First-principles data

## Na2Li2PdO4 (space group C2/m)
r²SCAN + spin-orbit coupling results
spin-splitting energy ΔE (VB): 0.00 meV
spin-splitting parameter α of the valence band: 0.00 eV Å
spin splitting of the conduction band: 0.00 meV
CB spin-splitting coefficient α: 0.00 eV Å

## CaPtGa2Al (space group Imm2)
r²SCAN results
density of states at the Fermi energy including spin-orbit interaction: 0.36 per eV per atom

## K6HfF12 (space group R-3)
HSE06 results
theoretical E_gap: 0.00 eV

## Cu2Fe5(PO4)6 (space group P-1)
r²SCAN+U results
hole effective mass along the b axis: 30 m0

## Fe3Rh2Pt3 (space group Immm)
r²SCAN results
Fe 3d partial density of states at the Fermi level per eV per Fe atom: 0.71
Rh 4d partial density of states at the Fermi level per eV per Rh atom: 0.74
Pt 5d partial density of states at the Fermi level per eV per Pt atom: 0.33

## Tl2Y2PaS6 (space group C2/m)
r²SCAN+rVV10 results
atomic volume: 28.3 A^3/atom

## Mn2Fe4GeSi (space group R-3m)
r²SCAN results
relative change in magnetic moment per unit volumetric strain, (dM/M)/(dV/V): 1.69
bulk modulus of elasticity: 139 GPa

## Fr2LiAsO4 (space group Cmc21)
r²SCAN results
CBM effective mass: 0.36 m0